First-principles data

the reaction Ir(EtCp)(chd)* + O* → Ir(chd)* + cyclo[C(CH2CH3)(O)CHCHCHCH]* on Ir(111) precovered with 5.0 O per nm², 1.61 nm² cell, chd: 1,3-cyclohexadiene
functional: optB88-vdW//rev-vdW-DF2
remark: the same calculation in rev-vdW-DF2 missed its lab check on clean surfaces' barriers; an adsorbed state may be short-lived; the path may rise further; only an estimate, as no saddle converged
activation barrier from the separately adsorbed reactants: 1.24 eV

ZrCl$_{2}$* + H* → ZrCl* + HCl* on Al-terminated D0₂₃-ZrAl$_{3}$(110)
functional: r2SCAN+rVV10//rev-vdW-DF2
remark: the same calculation in rev-vdW-DF2 missed its lab check; a lower minimum lies just before the saddle
activation barrier from the separately adsorbed reactants: 2.09 eV

cyclo[CH(O)CH$_{2}$CH$_{2}$CHCHCH$_{2}$CH$_{2}$CH](ads) + O(ads) → cyclo[CCH(O)CH$_{2}$CH$_{2}$CHCHCH$_{2}$CH$_{2}$](ads) + OH(ads) on Rh(100)
functional: RPBE//rev-vdW-DF2
activation barrier from the separately adsorbed reactants: 0.83 eV